First-principles data

1. amorphous Si3N4 with 4.3 NH2 and 4.3 NH per nm², MoCl5 adsorbed on a full inhibitor layer of CF3C2H4SH (bound by CF3C2H4SH + NH2* → C3H4SF3* + NH3; 3.4 per nm²), less one molecule per cell,, 1.16 nm² cell, gas at 10 Pa: transition-state theory on rev-vdW-DF2//r2SCAN+rVV10 (remark: not checked against measurements; one patch of a glass that a learned potential made; the reference layer relaxed to a lower form; the slab has a lower form; with estimated vibrations) log10(θ) at adsorption-desorption equilibrium for the intact molecule, 400 °C, reactions ignored -7.8
2. amorphous InGaZnO4 with 6.9 OH per nm², HfCl4 adsorbed on a full inhibitor layer of aniline (bound by aniline + OH* → C6H6N* + H2O; 4.3 per nm²), less one molecule per cell,, 1.16 nm² cell, gas at 10 Pa: transition-state theory on r2SCAN+rVV10 (remark: not checked against measurements; one patch of a glass that a learned potential made; the slab has a lower form; with estimated vibrations) log10(θ) at adsorption-desorption equilibrium for the intact molecule, 250 °C, reactions ignored -2.7
3. hydroxylated monoclinic ZrO₂(1̄11) with 4.5 bridging OH nm⁻², MoCl5 adsorbed on a full inhibitor layer of acetic acid (bound by AcOH + OH* → C2H3O2* + H2O; 4.5 per nm²), A = 1.33 nm², P = 10 Pa: transition-state theory on HSE06-D3(BJ)//r2SCAN+rVV10 (remark: not checked against measurements; with estimated vibrations) log10(θ) at adsorption-desorption equilibrium for the intact molecule, 400 °C, reactions ignored -6.9
4. bare amorphous Al2O3, bis(ethylcyclopentadienyl)ruthenium adsorbed on a full inhibitor layer of (dimethylamino)trimethylsilane (bound by SiMe3(NMe2) → SiC4H12N* + CH3*; 0.9 per nm²), 1.11 nm² cell, gas at 10 Pa: transition-state theory on rev-vdW-DF2//r2SCAN+rVV10 (remark: not checked against measurements; one patch of a glass that a learned potential made; with estimated vibrations) log10(θ) at adsorption-desorption equilibrium for the intact molecule, 250 °C, reactions ignored -4.4